Calculated properties

Within r2SCAN meta-GGA, AgCoTa (space group Cmcm) is found to have an electronic DOS in a window of about ±0.2 eV centered on the Fermi energy of 0.582 states/eV per atom. SnCdO3 (space group R-3c) was studied in SevenNet-0+D3(BJ) (machine-learned potential), where its formation energy from the elements equals -1.5 eV/atom. Within r²SCAN-L, Ag4TeSe2 (space group P1) (remark: doubtful: it includes the strain energy of another functional's geometry) is found to have a formation energy from the elements of 0.0 eV/atom. Within PET-OMAD-S (machine-learned potential), Ta3NbO6 (space group P-1) (+1.2% uniaxial strain along [100]) is found to have a strain energy per atom of 1.292 meV atom⁻¹ and an applied uniaxial stress (σ > 0 for tension) of 2.695 GPa. PbIr2B2 (space group I4/mmm) was studied in DFT-LDA (remark: doubtful), where its electronic DOS in a window of about ±0.2 eV centered on the Fermi energy equals 0.483 states/eV per atom. Within MACE-MPA-0 (machine-learned potential), NiCoCaSi2 (space group P4_2/mmc) is found to have a lowest zone-center optical phonon frequency (negative if imaginary) of 97.42 cm⁻¹. Within DFT (PBEsol), L12 Cu3Pd (uniaxial strain ε = -1.5% along [110]) (remark: doubtful: the k-mesh, or the interpolation on it, may be too coarse) is found to have an electronic DOS in a window of about ±0.2 eV centered on the Fermi energy of 0.374 states/eV per atom and an average Fermi velocity of 6.944 10⁵ m/s. ordered Mg0.25Hg0.75S (space group R3m) was studied in r²SCAN0, where its calculated lowest direct band-gap energy E_dir equals 1.761 eV. Within HSE12s, Pd8Mn (space group I4/mmm) (opposite spins on successive (001) layers) is found to have a calculated energy band gap of 0.0 eV. Within DFT (PBEsol), VCaF5 (space group Immm) (remark: not the ground state; doubtful: it relaxed to a cell whose proportions differ from the given one's by over 8%) is found to have a largest local magnetic moment (spin contribution) of 1.436 Bohr magnetons. Within HSE06 hybrid DFT, CuNb6AsP (space group P-6) is found to have a calculated energy band gap of 0.0 eV. InKCs2F6 (space group Fm-3m) (in the Cs2KNiF6 lattice) was studied in r2SCAN meta-GGA, where its bulk modulus equals 71 GPa. Within HSE06+D3, WMoSe4 (space group Amm2) is found to have an E − E(P-6m2 order, 0% unlike pairs) of -1.876 meV atom⁻¹. Al6Cu3Ni2Co (space group Pm) ((001) in-plane biaxial strain of +4.5%, no out-of-plane cell relaxation) was studied in r2SCAN meta-GGA, where its calculated energy band gap equals 0.0 eV. stannite SnCu2BeSe4 (in the BeCu2GeSe4 lattice) was studied in HSE06 hybrid DFT, where its calculated lowest direct band-gap energy E_dir equals 0.748 eV. Within r2SCAN meta-GGA, ordered Si0.125Ge0.875 (space group P-4m2) (at p = 1.5 GPa) is found to have a ΔV/V0 of -1.891 %. Ti5Fe4Au (space group P4/mmm) was studied in TM, where its electronic DOS in a window of about ±0.2 eV centered on the Fermi energy equals 0.472 states/eV per atom. PbLa2I2 (space group R-3m) ((001) plane strained biaxially by -0.5%) was studied in vdW-DF3-opt1, where its calculated lowest direct band-gap energy E_dir equals 0.358 eV. Within DFT (PBEsol), YGe2TaO8 (space group I-4m2) (uniaxial strain ε = +3% along [001]) is found to have an orientationally averaged effective hole mass (harmonic average) of 1.147 m_0, a strain energy per atom of 11.60 meV atom⁻¹ and an applied uniaxial stress (σ > 0 for tension) of 10.33 GPa. Within vdW-DF-cx, SrFeN2 (space group Cmce) (+0.75% biaxial strain in the (100) plane) is found to have an electronic DOS in a window of about ±0.4 eV centered on the Fermi energy of 0.622 states/eV per atom. Al3Ga3P4N2 (space group P3m1) was studied in r2SCAN meta-GGA, where its orientationally averaged effective hole mass (harmonic average) equals 0.316 m_0, its arithmetic mean of the Voigt and Reuss shear moduli equals 60.24 GPa, its E_VRH equals 152.4 GPa, its elastic modulus C11 equals 188.9 GPa and its elastic modulus C12 equals 67.21 GPa. Within DFT (PBEsol), In3NSb2 (space group Cm) (remark: doubtful: the cells may differ in a second way, such as a distortion that only some of them made, so their differences needn't come from the stated change) is found to have an electronic DOS in a window of about ±0.2 eV centered on the Fermi energy of 0.376 states/eV per atom. CrHf3Ta2N6 (space group C2/m) was studied in PET-OMat-S (machine-learned potential), where its formation energy from the elements equals -1.1 eV/atom. Within HISS, Ru3Cr (space group Pmmn) is found to have a calculated energy band gap of 0.0 eV. Ni3Fe3Mn2 (space group R-3m) was studied in MEAM (force field), where its bulk modulus equals 169 GPa. fergusonite NbLuO4 (space group C2/c) (uniaxial strain ε = +1% along [010]) was studied in r2SCAN meta-GGA, where its orientationally averaged effective hole mass (harmonic average) equals 1.821 m_0, its strain energy per atom equals 0.765 meV atom⁻¹ and its applied uniaxial stress (σ > 0 for tension) equals 2.060 GPa. Within mBEEF, Ag3TeSe4 (space group Pm-3m) (C2/m atomic arrangement with 50% mixed pairs) (remark: doubtful: it includes the strain energy of another functional's geometry) is found to have an E − E(C2/m order, 42% unlike pairs) of -8.803 meV atom⁻¹. Within DFT-LDA, PtTiO4 (space group C2/m) (remark: doubtful: it includes the strain energy of another functional's geometry) is found to have a formation energy from the elements of -1.9 eV/atom. ZnRu2Mo (space group Fm-3m) was studied in MACE-MPA-0 (machine-learned potential), where its longitudinal sound speed in the polycrystalline material equals 5.937 km/s, its speed of sound (shear waves, polycrystal) equals 2.841 km/s and its Debye characteristic temperature from elastic data equals 391.4 K. Within r2SCAN meta-GGA, CaAlBr6 (space group Fm-3m) is found to have a volume of 38 Å³/atom. β-MoGe2 (uniaxial strain ∥ [110]: +1.6%, transverse dimensions constant) was studied in MACE-MPA-0 (machine-learned potential), where its strain energy per atom equals 3.985 meV atom⁻¹ and its applied uniaxial stress (σ > 0 for tension) equals 4.891 GPa. CSe2 (space group Pa-3) (at 0.5 GPa) was studied in SevenNet-l3i5+D3(BJ) (machine-learned potential), where its volume equals 28 Å³/atom.